Relaxed structures from a DFT study of Si on In's site in InAlP2 (P-4m2)

They can include metastable forms and reference structures, such as a clean host or a free molecule. Learned potentials proposed many of the starting structures, and made any amorphous part.

A periodic cell (Al12In11P24Si, charge -1), relaxed in DD-RSH-CAM:
48
Lattice="-4.0164 -8.0328 -5.6938 4.0164 -8.0328 5.6938 -8.0328 4.0164 5.6938" pbc="T T T"
Al -6.072 -6.048 -2.892
P -2.024 -12.047 -1.605
P -6.037 -8.033 -1.558
P -6.009 -4.04 -1.595
P -2.012 -4.03 -1.636
P -2.018 -8.037 -1.515
In -0.039 -3.97 -0.05
In -0.036 -12.075 -0.037
In -4.006 -12.049 -0.014
In -8.032 -8.044 0.02
In -4.036 -8.048 0.027
In -0.005 -8.021 0.026
In -8.031 -4.033 -0.026
In -3.988 -4.013 -0.04
Si -11.027 -3.997 0.76
P -0.042 -14.144 1.48
P -0.018 -10.067 1.543
P -4.02 -6.011 1.548
P 0.001 -5.976 1.54
P -8.003 -2.026 1.535
P -4.029 -1.987 1.508
P -0.007 -1.899 1.474
P -4.071 -10.068 1.593
P -8.006 -6.028 1.555
Al -2.021 -10.044 2.836
Al -10.051 -5.965 2.798
Al -2.002 -6.018 2.83
Al -10.059 -2.094 2.77
Al -6.011 -1.999 2.835
Al -2.03 -1.975 2.795
Al -6.089 -10.065 2.906
Al 1.977 -9.949 2.904
Al 1.984 -6.115 2.908
Al -6.015 -6.027 2.858
P -1.99 -8.027 4.127
P -6.026 -4.008 4.144
P -1.998 -3.988 4.103
P -6.02 0.002 4.148
P -6.015 -8.037 4.158
P -6.18 -12.063 4.268
P 2.216 -8.031 4.252
In 0.105 -8.012 5.61
In -3.985 -8.033 5.703
In -3.997 -4.012 5.688
P -4.057 -6.019 7.245
P -0.071 -6.021 7.245
P -4.046 -2.019 7.261
Al -2.079 -6.014 8.573

A periodic cell (Al12In11P24Si, charge -1, net moment 2 μB), relaxed in DD-RSH-CAM:
48
Lattice="-4.0164 -8.0328 -5.6938 4.0164 -8.0328 5.6938 -8.0328 4.0164 5.6938" pbc="T T T"
Si -4.006 -8.02 -5.678
Al -2.056 -6.066 -2.901
Al -6.046 -6.04 -2.879
P -2.018 -12.013 -1.584
P -6.024 -8.033 -1.569
P -2.018 -8.038 -1.56
P -2.036 -4.057 -1.582
P -6.055 -4.026 -1.577
In -0.003 -12.051 -0.002
In -4.025 -8.049 0.013
In 0.005 -8.043 0.012
In -8.07 -4.018 -0.016
In -4.044 -4.023 -0.016
In -0.019 -4.022 -0.011
P -0.063 -14.192 1.419
P -0.031 -1.864 1.389
P -8.03 -6.023 1.54
P -8.056 -2.01 1.541
P -4.041 -2.02 1.544
P -4.03 -10.057 1.588
P 0.039 -10.041 1.598
P -4.006 -6.026 1.552
P 0.053 -6.035 1.587
Al -10.064 -5.988 2.788
Al -6.02 -6.034 2.846
Al -1.984 -6.027 2.842
Al -6.048 -2.014 2.838
Al -2.009 -1.974 2.785
Al -6.047 -10.061 2.891
Al -1.996 -10.035 2.857
P -1.946 -8.027 4.147
P -6.033 -4.022 4.13
P -1.987 -3.99 4.085
P -6.039 -0.006 4.132
P -6.013 -8.036 4.151
P -6.188 -12.059 4.25
P 2.202 -8.037 4.279
In -3.975 -8.029 5.688
In 0.075 -8.019 5.728
In -3.996 -4.013 5.661
In -0.006 -4.008 5.688
In -4.021 0.001 5.679
P -4.004 -6.014 7.236
P -3.996 -2.013 7.234
P -0.042 -6 7.263
Al -5.957 -6.019 8.595
Al -2.037 -6.008 8.575
Al -5.952 -2.021 8.589

A periodic cell (Al12In11P24Si, charge -1), relaxed in DD-RSH-CAM:
48
Lattice="-4.0164 -8.0328 -5.6938 4.0164 -8.0328 5.6938 -8.0328 4.0164 5.6938" pbc="T T T"
Al -6.01 -6.065 -2.898
P -2.016 -12.004 -1.598
P -6.01 -8.04 -1.563
P -2.028 -8.046 -1.563
P -2.012 -4.066 -1.613
P -6.014 -4.048 -1.601
In -4 -12.041 0.003
In -0.008 -12.033 -0.002
In -4.021 -8.049 0.031
In -0.011 -8.034 0.022
Si -12.04 -4.018 0
In -8.044 -4.021 -0.022
In -4.01 -4.025 -0.028
In -0.016 -4.034 -0.01
P -0.019 -14.202 1.379
P -0.013 -1.864 1.37
P -8.027 -6.024 1.534
P -8.025 -2.021 1.537
P -4.018 -2.019 1.541
P -4.038 -10.063 1.612
P 0.03 -10.031 1.6
P -4 -6.017 1.556
P 0.04 -6.035 1.595
Al -10.063 -5.98 2.78
Al -6.02 -6.02 2.837
Al -1.984 -6.026 2.85
Al -10.062 -2.069 2.78
Al -6.03 -2.018 2.838
Al -1.987 -1.974 2.788
Al -6.08 -10.05 2.899
Al -1.992 -10.039 2.854
P -6.035 -8.018 4.139
P -6.049 -4.019 4.132
P -1.971 -3.986 4.098
P -6.037 -0.014 4.135
P -1.982 -8.029 4.156
P -6.199 -12.045 4.284
P 2.166 -8.026 4.294
In -4.011 -4.01 5.649
In -4.017 -8.021 5.692
In 0.018 -8.015 5.73
In -4.019 -0.01 5.68
P -4.017 -6 7.242
P -4.016 -2.018 7.24
P -0.037 -5.997 7.293
Al -5.972 -6.013 8.597
Al -2.075 -6.01 8.593
Al -5.969 -2.012 8.597
